EuRbSiS4 (space group #19) (absolute temperature 600 K) was studied in r²SCAN+rVV10, where its ω at 50% κph accumulation (100 nm grains) equals 31 1/cm and its ω at 90% κph accumulation (100 nm grains) equals 66 1/cm.